Compound  Symmetry  Case  Method  Remark  Result
silicon carbodiimide nitride  Aea2, orthorhombic  $\mathrm{H_{N}}$, Wyckoff 8b site, 1-fold coordinated by C, mean neighbour distance 1.21 Å  DD-RSH-CAM  -  (0/2+) CTL above the VBM 2.06 eV; (0/2+) CTL below the CBM 5.41 eV
interstitial hydrogen in amorphous indium gallium zinc oxide (In:Ga:Zn = 1:1:2)  -  E$_{F}$ at CBM, ½H$_{2}$ as reference state, 162-atom structure no. 3  DD-PBE0  a learned potential made the glass; not checked against measurements; includes a lasting rearrangement of the glass  formation energy of a hydroxyl with two nearby trapped electrons at the most stable site in charge state -1 0.17 eV
Al(CH$_{3}$) adsorbed on Ni(111)  -  simulation cell of 0.85 nm² in the surface plane  rev-vdW-DF2  not checked against measurements; at best metastable in rev-vdW-DF2; lies above a mixture of thinner and denser layers in rev-vdW-DF2  average formation energy per adsorbate at a coverage of 11.8 nm⁻², relative to bulk Al and gas-phase CH$_{4}$ and H$_{2}$ -0.06 eV
moly disilicide  I4/mmm, tetragonal  unsupported (101) film with a thickness of 1.78 nm, made, 18 atomic planes, Si termination top and bottom, bulk-truncated d$_{12}$(Si–Mo) = 0.99 Å, 300 K, I ∥ [1$\bar{1}$$\bar{1}$]  PBEsol + non-self-consistent spin-orbit coupling on rescaled r2SCAN geometries  not checked against measurements  ballistic conductance per unit width G/W 7.00 G₀/nm; conductance per unit cross-section in the ballistic limit 0.306 ×10¹⁵ S/m²; (G$_{bal}$/A)/(G$_{bal}$/A)_bulk 1.97; bulk-normalized conductivity (CRTA, same τ as bulk) 1.09
CoCp(CO)2 adsorbed on Ru(0001), with a quarter layer of O in hcp hollows (2×2)  -  associative (non-dissociative) adsorption at 0.99 nm⁻²  r2SCAN+rVV10  -  shortest Co-Ru bond length between adsorbate and surface 2.60 Å; shortest C-Ru bond length between adsorbate and surface 2.11 Å; shortest O-Ru bond length between adsorbate and surface 2.17 Å; largest change in cobalt-carbon bond length on adsorption 0.167 Å; largest change in carbon-oxygen bond length on adsorption 0.093 Å; largest change in C–C bond distance upon adsorption -0.015 Å
hydroxylated m-HfO$_{2}$($\bar{1}$11) (2.3 nm⁻² terminal OH, 2.3 nm⁻² bridging OH) with 6.1 nm⁻² adsorbed HF  -  reaction HF(g) → HF(surface, split or whole), lateral cell area of 1.31 nm²  HSE06//r2SCAN+rVV10  not checked against measurements; a rebuilt layer, which a real surface needn't reach  ΔE$_{r}$ averaged over coverage from 0 to this value -1.41 eV; coverage-averaged reaction energy, 4.6 nm⁻² → this coverage -1.00 eV
wurtzite Al$_{0.67}$Sc$_{0.33}$N(0001) capacitor with short-circuited Al(111) electrodes  -  8 cation planes thick, ordered alloy with zigzag chains of the rarer cation, fcc Al strained to fit the film, abrupt single-domain model, with 2/3 N added for each outermost cation at its top interface, polarized toward the top interface  LDA on r2SCAN+rVV10 geometries  not checked against measurements; an electrode reconstructed; an electrode reconstructed in the reference capacitor  top-interface CBO shift from the stoichiometric-interface value -0.15 eV
ruthenium monosilicide  Pm$\bar{3}$m, cubic  isolated [100] nanowire with a diameter of 0.47 nm, made, 4 atoms per unit cell, composition Ru$_{2}$Si$_{2}$, T = 300 K, transport along the wire axis  PBEsol + non-self-consistent spin-orbit coupling on rescaled r2SCAN geometries  not checked against measurements  Sharvin conductance 3.43 G₀; conductance per unit cross-section in the ballistic limit 1.57 ×10¹⁵ S/m²; (G$_{bal}$/A)/(G$_{bal}$/A)_bulk 3.58; bulk-normalized conductivity (CRTA, same τ as bulk) 1.44
second transition state in the aqueous cleavage of the Si-N bond of Si(OH)3-N(SiH3)2 (a cluster model of silicon nitride) by H3PO4 with H3O⁺  -  3 further explicit waters, etchant at 1 mol/L, its parts already together, associative path; at this point: Si-N breaks  ωB97M-V/SMD//B3LYP-D4  -  WBI of the Si–N bond to the leaving group 0.18; IAO partial charge of the central Si 1.90 e; q$_{IAO}$(leaving N) -1.14 e
the reaction Si2H6* → SiH3SiH2* + H* on Mo(110) precovered with 4.5 N(CH3)2 per nm²  -  1.12 nm² cell  harmonic transition-state theory on optB88-vdW//rev-vdW-DF2  the same calculation in rev-vdW-DF2 missed its lab check on clean surfaces' barriers; the layer rearranges into a higher form than its reference, and a lower one may exist; an adsorbed state may be short-lived; the saddle is mainly another motion than the bond's breaking  lg(k$_{rev}$/s⁻¹) at 300 °C, site-normalised, unit coverages -8.8
ligand-exchange equilibrium [TaO(OH)$_{3}$(H$_{2}$O)$_{2}$] + C$_{3}$H$_{7}$NO$_{2}$ ⇌ [TaO(C$_{3}$H$_{7}$NO$_{2}$)(OH)$_{3}$(H$_{2}$O)] + H$_{2}$O in water  -  ligand, in any protonation state: L-alaninate  ωB97M-V/SMD//B3LYP-D4 with no outer waters  not checked against measurements, and ωB97M-V/SMD's mean absolute error on binding constants is 8.1 log units  log K value for the reaction at 25 °C 3.9; standard Gibbs free energy of reaction at 25 °C -22.3 kJ/mol
bare Cu(111)  -  one impact of a neutral 25 eV Cl atom, incident along the normal, on a line that passes 0.71 Å from Cu at the top and 1.90 Å from Cu at the top, slab at 0 K, depths below the host's highest atom, negative above it  r2SCAN molecular dynamics  one trajectory, not a mean  kinetic energy of the substrate at t = 176.8 fs 8.21 eV
an O vacancy in amorphous In-Ga oxide (In:Ga = 1:2)  -  180-atom sample no. 8  DD-PBE0 + transition-state theory with r2SCAN prefactors  a learned potential made the glass; not checked against measurements; corrected for the glass's own relaxation; a lower path may be missing  lg(D / cm² s⁻¹) at 100 °C for q = +2 -28.4; lg(D / cm² s⁻¹) at 200 °C for q = +2 -22.5; lg(D / cm² s⁻¹) at 300 °C for q = +2 -18.6; lg(D / cm² s⁻¹) at 400 °C for q = +2 -15.9
6-atom nickel cluster on the (111) surface of rhodium  -  lowest-energy flat-lying configuration  DFT (PBEsol)  -  shortest intracluster Ni–Ni distance 2.42 Å; d$_{min}$ to surface Rh 2.39 Å; net Bader charge of the cluster 0.49 e; net Hirshfeld spin moment of the cluster 3.6 Bohr magnetons; adhesion energy from a single-point free-cluster reference at the supported geometry (positive if bound) 13.77 eV
free pair of neutral oxygen and osmium atoms  -  pair energy minus the sum of the isolated-atom energies, lowest state found  scalar-relativistic LDA  not checked against measurements; lacks spin-orbit coupling, which matters here  energy relative to the separated atoms at R = 0.8 Å 142.3 eV; energy relative to the separated atoms at R = 0.9 Å 77.00 eV; energy relative to the separated atoms at R = 1 Å 39.88 eV; energy relative to the separated atoms at R = 1.1 Å 18.16 eV; energy relative to the separated atoms at R = 1.2 Å 5.411 eV; energy relative to the separated atoms at R = 1.3 Å -1.824 eV
amorphous 4:2:3 indium-gallium-zinc oxide  -  Zn atom (bonded to 4 O; 2.45 Å from the defect) at interstitial H (charge +1; as a hydroxyl; nearest metals Zn at 2.4 Å, In at 2.5 Å, Zn at 2.6 Å, In at 2.7 Å and Ga at 3.0 Å)  HSE06 on r2SCAN geometries  such values missed their lab check; a learned potential made the glass  ⁶⁷Zn quadrupole coupling constant (C_Q) 44.4 MHz
δ-ZnCl$_{2}$(100) surface  -  reaction Zn* + 2 Cl* + 2 CH3OH(g) → Zn vacancy + Zn(OCH3)2(g) + 2 HCl(g) at a top Zn atom (originally bonded to 4 Cl), lateral cell area of 1.82 nm²  rev-vdW-DF2//r2SCAN+rVV10  r2SCAN+rVV10 missed its lab check on which materials etch  net reaction energy per atom removed 4.15 eV
gaseous Sn(SiMe3)Cl3  -  name: trichloro(trimethylsilyl)tin  B2GP-PLYP-D3(BJ)//ωB97X-D3(BJ)  not checked against measurements  vertical ionisation energy (VIE) 9.77 eV; first adiabatic ionization energy 9.06 eV; adiabatic electron affinity (EA_a) 1.56 eV; vertical detachment energy (VDE) of the anion 3.13 eV
alpha-quartz silicon dioxide  P3$_{2}$21, trigonal  $\mathrm{N_{i}}$, charge 0, spin 1/2, about C1 symmetry, nucleus: O with 1 N at 1.31 Å, part of the defect and with the most spin  r2SCAN on HSE06 geometries  in a test radical the isotropic part was over 25% off the all-electron value  ¹⁷O A$_{iso}$ -72.5 MHz; ¹⁷O anisotropic HFCC A$_{aniso}$ (A∥ = A$_{iso}$ + 2A_aniso) -97.6 MHz
indium gallium oxide (amorphous, 1 In per 5 Ga)  -  Ga atom (neighbours O at 1.88, 1.93, 2.00 and 2.16 Å; H at 1.55 Å; nearest metal Ga at 2.83 Å; 1.55 Å from the defect) at an O vacancy holding two H (charge +2; as one H on metal and a hydroxyl; the missing O was bonded to 3 Ga; nearest metals Ga at 2.0 Å, Ga at 2.2 Å, Ga at 2.6 Å, Ga at 3.2 Å and Ga at 3.4 Å)  r2SCAN ΔSCF  not checked against measurements; a learned potential made the glass; without the cell's charged background, about 0.2 eV higher per unit of positive charge  Ga 2p XPS binding energy shift vs. the mean over Ga atoms in the defect-free film -0.09 eV
pseudomorphic Au film on Os(0001)  -  -  DFT (PBEsol)  the same calculation in r2SCAN+rVV10 missed its lab check on wetting  formation energy per atom of monolayer 1 relative to the unstrained bulk metal (negative = wetting) -0.47 eV; layer 2 addition energy per atom, relative to the equilibrium bulk metal -0.02 eV; layer 3 addition energy per atom, relative to the equilibrium bulk metal 0.06 eV; γ(1 ML/substrate) − γ(bare substrate), with μ$_{metal}$ = E$_{bulk}$ -1.17 J m⁻²; first-layer binding energy per atom with respect to isolated gas-phase atoms (positive if bound) 4.20 eV; energy of the substrate-capped first monolayer relative to the uncapped overlayer, per film atom 1.78 eV
amorphous 1:2:1 indium-gallium-zinc oxide  -  Ga atom (bonded to 4 O; to 5 O without the defect; 2.45 Å from the defect) at an O vacancy holding two H (charge +2; as one H on metal and a hydroxyl; the missing O was bonded to 1 Ga and 3 Zn; nearest metals Zn at 1.8 Å, Zn at 1.9 Å, Zn at 2.1 Å, Ga at 2.4 Å and In at 3.4 Å)  LAK on r2SCAN geometries  such values missed their lab check; a learned potential made the glass  quadrupole interaction constant C_Q of the ⁷¹Ga nucleus 13.9 MHz
adlayer of PtCp on Si-terminated PtSi(011) (axes b < a < c)  -  simulation cell of 1.58 nm² in the surface plane  rev-vdW-DF2  not checked against measurements; the surface itself rearranges  average formation energy per adsorbate at a coverage of 3.8 nm⁻², relative to bulk Pt and gas-phase CH$_{4}$ and H$_{2}$ 5.30 eV; average formation energy per adsorbate at a coverage of 4.4 nm⁻², relative to bulk Pt and gas-phase CH$_{4}$ and H$_{2}$ 5.47 eV
platinum  Fm$\bar{3}$m, cubic  isolated [100] nanowire with a diameter of 1.25 nm, made, 32 atoms per unit cell, T = 300 K, transport along the wire axis  PBEsol + non-self-consistent spin-orbit coupling  not checked against measurements  G$_{ball}$ (ΔE$_{F}$ = -0.2 eV) 10.3 G₀; G$_{ball}$ (ΔE$_{F}$ = -0.1 eV) 12.0 G₀; G$_{ball}$ (ΔE$_{F}$ = +0.1 eV) 12.2 G₀; G$_{ball}$ (ΔE$_{F}$ = +0.2 eV) 10.8 G₀